HSE06-D3(BJ)//r2SCAN+rVV10 predicts that the etch step (*O)2SiF2 + HF(g) → (*O)SiF3 + *OH (HF breaking the Si-O back bond, with a neighbouring group of the surface as the proton's relay; once the site has reacted with 1 HF) on α-cristobalite SiO2(101) with a surface NH2 density of 4.9 nm⁻² (1.63 nm² cell) (remark: not checked against measurements; the surface is metastable, as it has a lower form) has a binding energy of the reactant to the surface (negative if bound) of -0.61 eV and an energy of the product state with respect to the non-interacting reactants of -0.40 eV.

rev-vdW-DF2//r2SCAN+rVV10 gives the reaction Ga(CH3)3(g) → Ga(CH3)2* + CH3* (dissociative adsorption; Ga(CH3)2 goes to the P atom and CH3 to the Ga atom) at two bonded surface atoms (bare Ga and bare P) on clean GaAs(110) surface (1.35 nm² cell) (remark: not checked against measurements) a binding energy before reaction (negative if bound) of -0.88 eV and an overall reaction energy, from the separated reactants to the product of -1.33 eV.

HSE06-D3(BJ)//r2SCAN+rVV10 predicts that the reaction Si-H* + AlEt3 → Si-Et* + AlHEt2 (ligand's swap with surface hydrogen) on Si(100)-(2×1) with a monolayer of hydrogen (one H on every dimerized Si) (1.18 nm² cell) (remark: not checked against measurements) has an initial-state adsorption energy ΔE_ads (negative if energetically favourable) of -0.82 eV, a reaction energy after byproduct desorption, relative to the separated reactants of -0.17 eV, a net energy change from isolated reactants to isolated products at the most favorable site examined of -0.21 eV, a ΔE (separated reactants → adsorbed products, before desorption) of -0.86 eV and a volatile by-product desorption energy of 0.69 eV.

HSE06-D3(BJ)//r2SCAN+rVV10 gives the reaction MeOH → OMe* + H* (dissociative adsorption) on adsorbate-free Ge(100) reconstructed p(2×2) with buckled dimers (1.28 nm² cell) (remark: not checked against measurements) a binding energy before reaction (negative if bound) of -0.81 eV, an overall reaction energy, from the separated reactants to the product of -1.09 eV and an E_rxn at the most stable site found (product vs. separated reactants) of -1.31 eV.

rev-vdW-DF2//r2SCAN+rVV10 predicts that the etch step H(g) → H (on the site's neighbour Si), with the surface's Ge-Si parted (the first reaction of H• near the Ge-Si back bond of (*Si)2(*SiCl)GeCl) on Si0.5Ge0.5(100)-2×1 with one Cl saturating the dangling bond of each dimer atom (near the site: one Si that starts bonded to Si at 2.34, Ge at 2.39, Ge at 2.40 and Ge at 2.40 Å, 1.22 nm² cell) (remark: not checked against measurements; one random arrangement of the alloy) has a binding energy of the reactant to the surface (negative if bound) of -0.08 eV and an energy of the product state with respect to the non-interacting reactants of -1.36 eV.

rev-vdW-DF2//r2SCAN+rVV10 predicts that the etch step (*N)2(*NH)SiBr + HF(g) → (*N)2SiBrF···*NH2 (HF adding across the Si-N back bond (to *NH)) on β-Si3N4(0001) with 6.0 NH2 and 6.0 NH per nm² (1.50 nm² cell) (remark: not checked against measurements) has a binding energy of the reactant to the surface (negative if bound) of -0.77 eV.

rev-vdW-DF2//r2SCAN+rVV10 gives the ligand transfer F* + HfCl4 → Cl* + HfFCl3, which hands Cl to a top Li atom (originally bonded to 5 F) on (100) LiF (1.18 nm² cell) (remark: not checked against measurements) an initial-state adsorption energy E_ads (negative values indicate binding) of -0.76 eV and a reaction energy ΔE = E(separated products) − E(separated reactants) of 0.16 eV.

rev-vdW-DF2//r2SCAN+rVV10 gives the reaction AlMe2(OiPr) → AlMe(OiPr)* + Me* (dissociative adsorption) on clean wurtzite ZnO(10-10) surface (1.34 nm² cell) (remark: not checked against measurements) a binding energy before reaction (negative if bound) of -2.80 eV and an overall reaction energy, from the separated reactants to the product of -3.30 eV.